Calculated properties

Crystal	Space group	Theory	Result
Zr₂Ru₃In	P4/mmm	r2SCAN	closest Zr–Ru contact distance 2.76 angstrom; closest Ru–In contact distance 2.82 angstrom
Hf2MoAg	P4/mmm	r2SCAN	closest Hf–Mo contact distance 2.83 angstrom; closest Hf–Ag contact distance 2.99 angstrom
La4MnCl5	C2/m	r2SCAN+rVV10	closest La–Mn contact distance 2.45 angstrom; closest La–Cl contact distance 2.90 angstrom
SrNb₂O₃(PO₄)₂	R3̄m	r2SCAN	closest P–O contact distance 1.50 angstrom; closest Nb–O contact distance 1.88 angstrom; closest Sr–O contact distance 2.73 angstrom
CaMgIn	P4/nmm	r2SCAN	closest Mg–In contact distance 3.02 angstrom; closest Ca–In contact distance 3.30 angstrom
MgICl	P21/m	r2SCAN+rVV10	closest Mg–Cl contact distance 2.50 angstrom; closest Mg–I contact distance 2.88 angstrom
lutetium vanadate	P4/nbm	r2SCAN	closest V–O contact distance 1.73 angstrom; closest Lu–O contact distance 2.32 angstrom
Mg₂Pd₃Ag	Cmmm	r2SCAN	closest Mg–Pd contact distance 2.70 angstrom; closest Pd–Ag contact distance 2.76 angstrom
HfTi2Al2	P4/mbm	r2SCAN	smallest aluminum–aluminum separation d_min 2.56 angstrom; closest Ti–Al contact distance 2.67 angstrom; closest Hf–Al contact distance 2.95 angstrom
Rb₃BaBi(P₂O₇)₂	P2₁	r2SCAN	closest P–O contact distance 1.50 angstrom; closest Bi–O contact distance 2.21 angstrom; closest Ba–O contact distance 2.62 angstrom; closest Rb–O contact distance 2.78 angstrom
Ca₂Pd₃Au₄	Fmmm	r2SCAN	smallest palladium–palladium separation d_min 2.67 angstrom; smallest gold–gold separation d_min 2.74 angstrom; closest Ca–Au contact distance 3.11 angstrom
C₁₀H₉BrRu	P2₁/m	r2SCAN+rVV10	closest C–H contact distance 1.08 angstrom; smallest carbon–carbon separation d_min 1.43 angstrom; closest C–Br contact distance 1.89 angstrom; closest Ru–C contact distance 2.14 angstrom
Ag₃CuF₆	P1̄	r2SCAN+U	closest Cu–F contact distance 1.88 angstrom; closest Ag–F contact distance 2.09 angstrom
SrPbU₂O₈	R3̄m	r2SCAN	closest U–O contact distance 1.97 angstrom; closest Sr–O contact distance 2.53 angstrom; closest Pb–O contact distance 2.56 angstrom
La₂NiPtN	P2₁/m	r2SCAN	closest Ni–N contact distance 1.87 angstrom; closest La–N contact distance 2.38 angstrom; closest Ni–Pt contact distance 2.48 angstrom
C14H16N4O3	P-1	r2SCAN+rVV10	closest H–O contact distance 1.02 angstrom; closest C–H contact distance 1.08 angstrom; closest C–O contact distance 1.22 angstrom; closest C–N contact distance 1.31 angstrom; smallest carbon–carbon separation d_min 1.37 angstrom